Task: estimate the ωB97M-V//ωB97X-D3(BJ) result for gaseous Se(OH)(OMe) (name: hydroxo(methoxo)selenium).
Answer: Se 4p share of the orbital emptied by vertical ionization 84 %, O 2p share of the orbital emptied by vertical ionization 11 % and root-mean-square radius of the orbital emptied by vertical ionization 1.5 Å

Q: What does ωB97M-V//ωB97X-D3(BJ) give for gaseous SeCl(NEtMe) (name: chloro(ethylmethylamido)selenium)?
A: The Se 4p share of the orbital emptied by vertical ionization is 78 %, the Cl 3p share of the orbital emptied by vertical ionization is 18 % and the root-mean-square radius of the orbital emptied by vertical ionization is 1.7 Å.

Task: estimate the ωB97M-V//ωB97X-D3(BJ) result for gaseous SeH(NEtMe) (name: (ethylmethylamido)hydridoselenium).
Answer: Se 4p share of the orbital emptied by vertical ionization 93 % and root-mean-square radius of the orbital emptied by vertical ionization 1.5 Å

Q: What does ωB97M-V//ωB97X-D3(BJ) give for gaseous Se(SiMe3)2 (name: bis(trimethylsilyl)selenium)?
A: The Se 4p share of the orbital emptied by vertical ionization is 86 %, the C 2p share of the orbital emptied by vertical ionization is 8 % and the root-mean-square radius of the orbital emptied by vertical ionization is 1.8 Å.

Q: What does ωB97M-V//ωB97X-D3(BJ) give for gaseous SeH(OtBu) (name: (tert-butoxo)hydridoselenium)?
A: The Se 4p share of the orbital emptied by vertical ionization is 85 %, the O 2p share of the orbital emptied by vertical ionization is 8 % and the root-mean-square radius of the orbital emptied by vertical ionization is 1.6 Å.